At the PET-OMat-S (machine-learned potential) level, TaV5 [P-3m1] shows a lowest optical-branch frequency at the BZ center (negative for an imaginary mode) of 120.1 cm^-1. At the PET-OMat-S (machine-learned potential) level, Bi2Al3P3S3 [Pmm2] shows a lowest optical-branch frequency at the BZ center (negative for an imaginary mode) of -49.67 cm^-1. According to PET-OMat-S (machine-learned potential), Cr2VWN4 [P3m1] has a lowest optical-branch frequency at the BZ center (negative for an imaginary mode) of 88.36 cm^-1. According to rVV10, CH6BF4N3 [R3m] (at 3 GPa) has a lowest optical-branch frequency at the BZ center (negative for an imaginary mode) of 42.99 cm^-1. At the PET-MAD-S 1.6+D3(BJ) (machine-learned potential) level, InGa4P4Sb [Imm2] shows a lowest optical-branch frequency at the BZ center (negative for an imaginary mode) of 48.80 cm^-1. At the DFT (PBEsol) level, HfTiSi2O8 [I-4m2] shows a lowest optical-branch frequency at the BZ center (negative for an imaginary mode) of 130.0 cm^-1, an ε∞ (isotropic average) of 4.859, an orientationally averaged refractive index in the long-wavelength limit of 2.204 and an optical anisotropy Δn (ne − no) of 0.049. At the DFT (PBEsol) level, ZnSn2Se3 [I4/mmm] shows a lowest optical-branch frequency at the BZ center (negative for an imaginary mode) of -97.11 cm^-1, a reflectance R at λ = 589 nm of 57.92 %, a refractive index n (λ = 589 nm) of 4.718, an imaginary refractive index (589 nm) of 3.486, a refractive index n (λ = 193 nm) of 1.362 and an imaginary refractive index (193 nm) of 1.936. At the PET-MAD-S 1.6 (machine-learned potential) level, HfTa2W8 [C2/m] shows a lowest optical-branch frequency at the BZ center (negative for an imaginary mode) of 94.62 cm^-1. At the PET-OMat-S (machine-learned potential) level, MgWO4 [I41/a] shows a lowest optical-branch frequency at the BZ center (negative for an imaginary mode) of -64.13 cm^-1. At the PET-OMat-S (machine-learned potential) level, Sc2CrCu9 [P4/mmm] shows a lowest optical-branch frequency at the BZ center (negative for an imaginary mode) of 39.43 cm^-1. At the DFT-LDA level, Ca2Li5Al2 [P4/mmm] shows a lowest optical-branch frequency at the BZ center (negative for an imaginary mode) of -78.58 cm^-1. At the DFT (PBEsol) level, W3C [Pnma] shows a lowest optical-branch frequency at the BZ center (negative for an imaginary mode) of 44.28 cm^-1. At the PET-OMat-S (machine-learned potential) level, FeMnSe3 [P21/m] shows a lowest optical-branch frequency at the BZ center (negative for an imaginary mode) of 70.97 cm^-1. According to r2SCAN meta-GGA, GdCoC2 [Cc] has a lowest optical-branch frequency at the BZ center (negative for an imaginary mode) of 100.3 cm^-1. At the DFT (PBEsol) level, Cu6MgGe [P4/mmm] shows a lowest optical-branch frequency at the BZ center (negative for an imaginary mode) of 117.5 cm^-1. According to DFT (PBEsol), V3Fe4Ga [Pmmm] has a lowest optical-branch frequency at the BZ center (negative for an imaginary mode) of 122.5 cm^-1. According to MACE-MPA-0 (machine-learned potential), La5CoSn [P4/mmm] has a lowest optical-branch frequency at the BZ center (negative for an imaginary mode) of 32.23 cm^-1. At the EAM (force field) level, Co8Pt [I4/mmm] shows a lowest optical-branch frequency at the BZ center (negative for an imaginary mode) of 119.5 cm^-1. At the DFT (PBEsol) level, Ti2VAu [P42/mmc] shows a lowest optical-branch frequency at the BZ center (negative for an imaginary mode) of 100.1 cm^-1. At the r2SCAN meta-GGA level, Co7Ga [I4/mmm] (remark: doubtful) shows a lowest optical-branch frequency at the BZ center (negative for an imaginary mode) of 149.2 cm^-1. According to DFT (PBEsol), Co2AuAl4 [Imm2] has a lowest optical-branch frequency at the BZ center (negative for an imaginary mode) of 65.03 cm^-1. At the DFT (PBEsol) level, CoNi2Zn [P4mm] shows a lowest optical-branch frequency at the BZ center (negative for an imaginary mode) of 144.4 cm^-1. At the DFT (PBEsol) level, NiAu5In4 [C2/m] shows a lowest optical-branch frequency at the BZ center (negative for an imaginary mode) of 33.72 cm^-1. According to MACE-MPA-0 (machine-learned potential), Sc3Nb3Rh4In6 [Amm2] has a lowest optical-branch frequency at the BZ center (negative for an imaginary mode) of 26.26 cm^-1.